HSE06 predicts that hexagonal NbRu$_5$ [P$\bar{6}$2m] has a formation energy of -0.1 eV/atom.